crystal	symmetry	theory	remark	result
CaCuAgGa2	I-4m2, tetragonal	r²SCAN	-	electrons per atom (filled shells, Ga 4p) 2.8; band centre from the Fermi level (filled shells, Ga 4p) -2.55 eV
C11H9CdN7O4	P-1	r2SCAN+rVV10	-	volume 10.2 Å³ per atom
Na2UNpN4	P2/m, monoclinic	r²SCAN	-	electron mass (along b) 0.71 m_e
Ca4HoO(BO3)3	Cm, monoclinic	r²SCAN	-	electron density of states mass 0.66 m_e; effective density of conduction states at 300 K 1.3e+19 per cm³; distance to the next conduction band 0.76 eV; hole mass 4.1 m_e; hole density of states mass 5.1 m_e; effective density of valence states at 300 K 2.9e+20 per cm³
YAuBi2	I4/mmm, tetragonal	r2SCAN+rVV10	-	states at the Fermi level 0.38 per eV per atom
NbV6Ru5	Cmmm, orthorhombic	r²SCAN	-	nearest neighbours (V–Ru) 2.59 Å; nearest neighbours (Nb–V) 2.60 Å
K3Mg2Cl6F	I4/mmm, tetragonal	HSE06	-	calculated band gap 6.53 eV
Ca6MgPd2	Immm, orthorhombic	r²SCAN	-	electrons per atom (filled shells, Pd 4d) 9.7; band centre from the Fermi level (filled shells, Pd 4d) -2.98 eV
TiCuAg	P4/nmm, tetragonal	r²SCAN	metallic, and in good metals electrons carry most of the heat	bulk over shear modulus 2.72; longitudinal sound speed 4.81 km/s; transverse sound speed 2.39 km/s; mean sound speed 2.68 km/s; Debye temperature 322 K; minimum lattice thermal conductivity 0.87 W/(m K)
Ba2Bi3	Immm, orthorhombic	r2SCAN+rVV10	-	reflectance (450 nm) 50 %; reflectance (550 nm) 51 %; reflectance (633 nm) 52 %; reflectance (650 nm) 52 %
CaFe5Si3	Cmcm, orthorhombic	r²SCAN	-	mean Bader charge (Ca) 1.39 e; mean Bader charge (Fe) 0.03 e; mean Bader charge (Si) -0.52 e
TlHgRhF6	P312	r²SCAN	-	nearest neighbours (Rh–F) 1.98 Å; nearest neighbours (Hg–F) 2.33 Å; nearest neighbours (Tl–F) 2.75 Å